Computed values

r²SCAN predicts that the point defect Co_Si (site 4 of 5) in SiC in P3m1, No. 156 (1 of 20 replaced) has a calculated HOMO-LUMO energy gap ΔEHL of 0.000 eV.
GGA-PBEsol predicts that the point defect V_Ba⁰ (site 2 of 2) in Ba₃ScNb₂O₉ in P3̄m1, No. 164 (45-atom host supercell) (remark: doubtful: the average over energy may be far from the value at the Fermi level itself, and can even change the other way) has a DOS near EF (about ±0.4 eV) of 0.147 states/eV per atom.